Calculated properties

The band of the bend of OH bonded to two Hf (mixed with the symmetric Hf-O stretch of OH bonded to two Hf; the 6th highest in wavenumber of 6 such; 2 modes per cell) on OH-terminated amorphous HfO$_{2}$ (6.7 OH nm⁻²) (cell area 1.2 nm²) was studied in DFT (PBEsol) (remark: not checked against measurements; one small patch, and a learned potential made the glass; less sure, as it couples to atoms that were held), where its IR intensity per cell with the field normal to the surface equals 11 km/mol.
Within r2SCAN+rVV10, the band of the Si-O stretch of O bonded to Hf and Si (mixed with the Hf-O stretch of O bonded to Hf and Si; one mode per cell) at the reacting site after the step O-H* + Hf(OiPr)4 → O-Hf(OiPr)3* + iPrOH on SiO$_{2}$(101) (α-cristobalite, 4.9 single silanols/nm²) (cell area 1.6 nm²) (remark: the product may have lower forms) is found to have an average bond length for the stretching mode of 1.599 angstrom, a longitudinal Cartesian force constant between the bonded atoms of 27.9 eV/Å² and a contrib. of named motion to band of 48 %.